{"compound": "InGaAl₂O₆", "space_group": "R-3, #148", "method": "HSE06+BSE", "refractive index at λ = 589 nm from the Bethe–Salpeter equation": 1.952}
{"compound": "Ag₂LiAsTe₂Se₂", "space_group": "C2, #5", "method": "hybrid DFT (HSE06)", "theoretical bandgap energy [eV]": 0.90}
{"compound": "Sr₂MnO₃", "space_group": "Immm, #71", "system": "uniaxial strain ∥ [010]: +1%, transverse dimensions constant", "method": "SevenNet-0 (machine-learned potential)", "lowest ω_opt(Γ) (< 0 if imaginary) [cm-1]": 68.40}
{"compound": "WO₂", "space_group": "Fm-3m, #225", "system": "(001)-plane biaxial strain: -1%", "method": "DFT-PBEsol", "remark": "without LO-TO splitting", "top zone-centre optical mode [cm-1]": 570}
{"compound": "MoTi₅N₆", "space_group": "P4/mmm, #123", "system": "at the lattice parameters of ZrTi₅N₆", "method": "hybrid DFT (HSE06)", "density of states within about 0.4 eV of the Fermi energy [states/eV per atom]": 0.396}
{"compound": "CdHgZn₂S₄", "space_group": "P-42m, #111", "system": "[110]–[001] shear strain: +1.8%", "method": "DFT (r2SCAN)", "lowest ω_opt(Γ) (< 0 if imaginary) [cm-1]": 41.35}
{"compound": "Zr₂RhZn", "space_group": "Fm-3m, #225", "method": "DFT (r2SCAN)", "theoretical bandgap energy [eV]": 0.00}
{"compound": "V5Ni", "space_group": "Cmmm", "system": "on the lattice of V5Pt", "method": "DFT (r2SCAN)", "remark": "without LO-TO splitting", "top zone-centre optical mode [cm-1]": 278}
{"compound": "VHf₂S₂Se₄", "space_group": "C2, #5", "system": "at the lattice parameters of SnHf₂S₂Se₄", "method": "BEEF-vdW", "net magnetic moment μ [μB per atom]": 0.11}
{"compound": "Zr₂InC", "space_group": "R3m, #160", "method": "DFT (r2SCAN)", "basal-plane ρλ [10⁻¹⁶ Ω m²]": 16.38, "bulk resistivity × MFP, c direction [10⁻¹⁶ Ω m²]": 135.8}
{"compound": "Ti₂VSi₆", "space_group": "C222, #21", "method": "hybrid DFT (HSE06)", "density of states within about 0.2 eV of the Fermi energy [states/eV per atom]": 0.254}
{"compound": "InB3AsBi3", "space_group": "Amm2", "method": "hybrid DFT (HSE06)", "theoretical bandgap energy [eV]": 0.15}